Calculated properties

| compound | system | theory | remark | result |
|---|---|---|---|---|
| single scandium solute atom on a substitutional site 2.3 Å below the (111) surface of palladium | - | r2SCAN+rVV10 on rescaled rev-vdW-DF2 geometries | the same calculation in rev-vdW-DF2 missed its lab check on pure metals | formation energy of substitutional Sc on the Pd site (referenced to the elemental solids) -4.24 eV; E_seg (vs. equivalent site 4.5 Å deep, negative when this site is preferred) -0.31 eV |
| single Rh-for-Al substitution in the terminating Al plane of Al3Ti(110) | - | BEEF-vdW on rescaled rev-vdW-DF2 geometries | the same calculation in rev-vdW-DF2 missed its lab check on pure metals | formation energy of substitutional Rh on the Al site (referenced to the elemental solids) -0.27 eV; E_seg (vs. equivalent site 5.4 Å deep, negative when this site is preferred) -0.01 eV |
| Re on Ti's site in amorphous Ti35Al15N50 | mean over sites | PBEsol on r2SCAN geometries | not checked against measurements; a learned potential made the glass | site-substitution energy against elemental bulk Re and Ti 3.23 eV |
| Ga_Ti substitutional defect in amorphous Ti35Al15N50 | mean over sites | PBEsol on r2SCAN geometries | not checked against measurements; a learned potential made the glass | site-substitution energy against elemental bulk Ga and Ti 2.90 eV |